DFT results

Compound	Symmetry	Case	Functional	Remark	Result
cubic RuCu3Al8 intermetallic	Pm-3m	neutral Ru on the Al site (Ru(Al)), supercell of 24 atoms	DFT (r2SCAN)	-	density of states within about 0.4 eV of the Fermi level 0.399 states/eV per atom
beta-ZrSi	Cmcm	-	rev-vdW-DF2	-	density of states within about 0.4 eV of the Fermi level 0.348 states/eV per atom
tetragonal La2Rh3AuGa4 intermetallic	P-4m2	neutral O at an interstitial site (O(i)), supercell of 30 atoms	HSE12s	-	density of states within about 0.4 eV of the Fermi level 0.522 states/eV per atom
V3W	Fm-3m	-	WC	-	density of states within about 0.4 eV of the Fermi level 1.373 states/eV per atom
CaAg2	Imma	Hf substituting for Ca, 1 in 8	hybrid DFT (HSE06)	-	density of states within about 0.4 eV of the Fermi level 0.435 states/eV per atom
monoclinic WTi8CrC10 (tungsten titanium chromium carbide)	C2/m	neutral missing Ti atom (v(Ti)) (site 2 of 4), supercell of 40 atoms	hybrid DFT (HSE06)	-	density of states within about 0.4 eV of the Fermi level 0.176 states/eV per atom; spin polarisation near the Fermi level 16.77 %; net spin moment of the cell 3.746 μB; largest spin moment on one atom 2.412 μB
triclinic ordered TiV4Ge0.5Si2.5	P1	neutral H at an interstitial site (H(i)), supercell of 32 atoms	DFT-PBEsol	doubtful: it relaxed to a cell whose proportions differ from the given one's by over 8%	density of states within about 0.4 eV of the Fermi level 0.766 states/eV per atom
tetragonal IrCo2Al3 intermetallic	P4/mmm	substitutional Mn on the Ir site (Mn(Ir)), 1 out of 4	DFT (LDA)	-	density of states within about 0.4 eV of the Fermi level 0.492 states/eV per atom; spin polarisation near the Fermi level -20.20 %; net spin moment of the cell 1.065 μB; largest spin moment on one atom 1.352 μB
orthorhombic Cr2NiB2 (chromium nickel boride)	Immm	substitutional Pt on the Ni site (Pt(Ni)), 1 out of 7	DFT (r2SCAN)	-	density of states within about 0.4 eV of the Fermi level 0.609 states/eV per atom
tetragonal MnGaGe (manganese gallium germanide)	P4/nmm	substitutional Hf on the Mn site (Hf(Mn)), 1 out of 8	DFT-PBEsol	-	density of states within about 0.4 eV of the Fermi level 0.511 states/eV per atom; spin polarisation near the Fermi level -6.18 %; net spin moment of the cell 14.53 μB; largest spin moment on one atom 2.256 μB
tetragonal Sr2IrPt3Ge4 (strontium iridium platinum germanide)	P-4m2	-	optPBE-vdW	-	density of states within about 0.4 eV of the Fermi level 0.464 states/eV per atom
Sc3PdAl3Si2	P31m	-	DFT-PBEsol	-	density of states within about 0.4 eV of the Fermi level 0.435 states/eV per atom
tetragonal Hf2RuZn intermetallic	P4/mmm	neutral Zn on the Ru site (Zn(Ru)), supercell of 32 atoms	GAM	-	density of states within about 0.4 eV of the Fermi level 0.436 states/eV per atom
orthorhombic TiTaNbCo9 intermetallic	Amm2	neutral missing Co atom (v(Co)) (next to 8 Co, 1 Nb, 1 Ta and 2 Ti), supercell of 24 atoms	DFT (r2SCAN)	-	density of states within about 0.4 eV of the Fermi level 1.043 states/eV per atom
V5P3	P63/mcm	-	r2SCAN+D3(BJ)	-	density of states within about 0.4 eV of the Fermi level 0.804 states/eV per atom
hexagonal V2IrC (vanadium iridium carbide)	P63/mmc	-	DFT (LDA)	-	density of states within about 0.4 eV of the Fermi level 0.634 states/eV per atom